{"formula": "unsupported (100) nanosheet comprising 6 cationic layers of orthorhombic Pca21-HfO2", "case": "P ∥ c, bare 1×2 surface cell (51 Å²), 1 Zr_Hf in the outermost cation layer", "xc": "PBEsol on r2SCAN+rVV10 geometries", "remark": "not checked against measurements", "solution energy (taking up monoclinic ZrO2 and giving off monoclinic HfO2) [eV per Zr]": -0.131, "change on doping in the vacuum-level step (face near the dopants minus far face) [eV]": -0.05}
{"formula": "a free-standing (111) film of 6 cation layers cut from cubic (fluorite, Fm-3m) CeO2", "case": "1×2 cell, bare, doped with 1 Zr for Ce per 102 Å² cell, dopants in the second cation layer", "xc": "r2SCAN+rVV10", "remark": "not checked against measurements", "solution energy (taking up monoclinic ZrO2 and giving off fluorite CeO2) [eV per Zr]": 0.552, "change on doping in the vacuum-level step (face near the dopants minus far face) [eV]": 0.00}